First-principles data

Calculations on Ca3SbAs (space group R-3, No. 148) with r2SCAN+rVV10 yield a density of 3.12 g/cm³, a signed distance to the hull of all other phases (positive above) of 80 meV atom⁻¹ and an atomization energy per atom of 3.72 eV atom⁻¹. Calculations on BaIrSb (space group I41md) with DFT-r2SCAN yield a density of 8.75 g/cm³, a signed distance to the hull of all other phases (positive above) of 178 meV atom⁻¹, an atomization energy per atom of 4.56 eV atom⁻¹ and a DOS at the Fermi level of 0.44 per eV per atom. Calculations on CuHgSI (space group Pna21, No. 33) with DFT-r2SCAN yield a density of 6.62 g/cm³, a signed distance to the hull of all other phases (positive above) of 14 meV atom⁻¹ and an atomization energy per atom of 2.43 eV atom⁻¹. In the lab, CuHgSI (orthorhombic, low-temperature) shows a density of 6.71 g/cm³. With DFT-r2SCAN, we obtain for RbSrBiO3 (space group P-3, No. 147) a density of 5.74 g/cm³, a signed distance to the hull of all other phases (positive above) of 30 meV atom⁻¹ and an atomization energy per atom of 4.19 eV atom⁻¹.